{"formula": "the aqueous cleavage of the Si-O bond of Si(CH3)(OH)2-OSiH3 (a cluster model of a low-k organosilicate) by water (helped by NH3)", "case": "3 further explicit waters, etchant at 1 mol/L, associative path", "xc": "LC-ωPBE-D3(BJ)/SMD//B3LYP-D4", "remark": "this method missed its lab check; the change with temperature is unreliable", "log10 of the per-bond transition state theory rate in s⁻¹ at 80 °C in 1 M etchant": 0.7}